{"formula": "GdFe5", "sg": "P6/mmm", "case": "neutral Fe vacancy (6-fold site), 36-atom cell", "xc": "PBEsol+U+SOC", "density of electronic states g(E) within roughly 0.4 eV on either side of the Fermi level [states/eV per atom]": 1.091, "total magnetization of the cell [Bohr magnetons]": 10.19, "largest on-site spin moment [Bohr magnetons]": 7.004, "magnitude of the largest atomic orbital magnetic moment [Bohr magnetons]": 0.048}
{"formula": "CoNi₃", "sg": "P6̄m2", "case": "(112̄0) facet, 7.4 Å film", "xc": "r2SCAN", "total magnetic moment per atom [μB/atom]": 1.03}
{"formula": "LaAlB₂O₆", "sg": "R3̄", "case": "substitutional Ti impurity at the La site (TiLa), 1 in 4", "xc": "HSE06", "remark": "doubtful", "theoretical largest energy gap near the Fermi level [eV]": 3.286}
{"formula": "In₃AlPSb₃", "sg": "R3m", "case": "substitutional Bi impurity at the Sb site (BiSb) (next to 1 Al and 3 In), 8.33% Bi", "xc": "r2SCAN", "cell length a [Å]": 4.461, "unit-cell edge length c [Å]": 43.83, "average nearest-neighbor distance at the 4-coordinate dopant site [Å]": 2.804, "relative change in mean atomic volume [%]": 0.548}